Simulation summary

r2SCAN+D4 run on triclinic Cl8 I3 Sb1 (P1̄) finished: total magnetic moment per atom = 0.0 μ_B/atom
r2SCAN+rVV10 run on triclinic Cl6 I5 Nb1 (P1̄) finished: total magnetic moment per atom = 0.0 μ_B/atom
DFT-PBEsol run on Rb4Sr2Sb2O (I4/mmm) finished: total magnetic moment per atom = 0.0 μ_B/atom
optB86b-vdW run on TaNbSe2Br2 (Pmn21) finished: total magnetic moment per atom = 0.0 μ_B/atom
DFT-r2SCAN run on cubic ordered Zr₀.₅Ti₀.₅Nb (F4̄3m) finished: total magnetic moment per atom = 0.4 μ_B/atom
DFT-r2SCAN run on BaF6 (Fddd) finished: total magnetic moment per atom = 0.0 μ_B/atom
DFT-r2SCAN run on HfS2 (R-3m) finished: total magnetic moment per atom = 0.0 μ_B/atom
r2SCAN+rVV10 run on Tl2Mg3Cl6 (P-3m1) finished: total magnetic moment per atom = 0.0 μ_B/atom
DFT-r2SCAN run on cubic Au2 Th1 Tl1 (Fm3̄m) finished: total magnetic moment per atom = 0.0 μ_B/atom
DFT-PBEsol run on rhombohedral Li1 O2 Ta1 (R3m) finished: total magnetic moment per atom = 0.0 μ_B/atom
r2SCAN+rVV10 run on trigonal Be5 Br4 Sb2 (P31m) finished: total magnetic moment per atom = 0.0 μ_B/atom
DFT-r2SCAN run on orthorhombic Ga2 Ge3 In1 Li3 Pd3 (Pbam) finished: total magnetic moment per atom = 0.0 μ_B/atom
DFT-r2SCAN run on monoclinic ordered SrGeSe₀.₅S₁.₅ (P2₁) finished: total magnetic moment per atom = 0.0 μ_B/atom
r2SCAN+rVV10 run on tetragonal Hg1 I4 Na2 (I4̄2m) finished: total magnetic moment per atom = 0.0 μ_B/atom
DFT-r2SCAN run on tetragonal Hf3 Pb1 (I4/mmm) finished: total magnetic moment per atom = 0.0 μ_B/atom
DFT-r2SCAN run on rhombohedral B12 Br9 H3 K2 (R3) finished: total magnetic moment per atom = 0.0 μ_B/atom
DFT-r2SCAN run on VReO6 (Pm) finished: total magnetic moment per atom = 0.0 μ_B/atom
DFT-r2SCAN run on cubic Ga1 Li1 Sc2 (Fm3̄m) (remark: the magnetic order is undecided) finished: total magnetic moment per atom = 0.1 μ_B/atom
DFT-r2SCAN run on Cr4TaN5 (P-6m2) (remark: the magnetic order is undecided) finished: total magnetic moment per atom = 0.0 μ_B/atom
r2SCAN+rVV10 run on triclinic Cs2 Hg3 S8 Sn2 (P1̄) finished: total magnetic moment per atom = 0.0 μ_B/atom
r2SCAN+rVV10 run on rhombohedral Ba1 H1 O3 P1 (R3m) finished: total magnetic moment per atom = 0.0 μ_B/atom
r2SCAN+rVV10 run on monoclinic Cd1 O6 Sr2 W1 (P2₁/c) finished: total magnetic moment per atom = 0.0 μ_B/atom
DFT-PBEsol run on cubic Ba2 Dy1 O6 Sb1 (Fm3̄m) (remark: 4f moments left out) finished: total magnetic moment per atom = 0.0 μ_B/atom
DFT-r2SCAN run on orthorhombic Ga1 Lu3 O6 (Cmc2₁) finished: total magnetic moment per atom = 0.0 μ_B/atom